formula & space group & method & result \\
\hline
sodium manganese sulfide (Na$_2$MnS$_3$) & #12 & r²SCAN & maximum local magnetic moment 3.05 Bohr magnetons; μ$_{0M}$ 0.00 T; magnetic energy difference ΔE = E$_{other}$ − E$_{FM}$ (lowest-energy other order) -18 meV per magnetic atom \\
MgBeSiO4 & I-4 & DD-r2SCANH & theoretical band gap 9.34 eV \\
EuSiN2 & P21/c & PBE & magnetic moment 1.75 μ_B/atom \\
barium copper oxide (BaCu$_2$O$_2$) & #122 & r²SCAN & magnetic moment 0.00 μ_B/atom \\